PET-OMAD-S (machine-learned potential) gives the (11-20) surface of GeSb2Se2Te2 (space group R-3m) (8.5 Å film) a specific surface energy of 0.30 J m-2. DFT (r2SCAN) gives the K-Bi compound KBi₂ (space group I4₁/amd, tetragonal) (biaxially strained by +3.6% in the (001) plane) a density of states within about 0.4 eV of the Fermi energy of 0.447 states/eV per atom.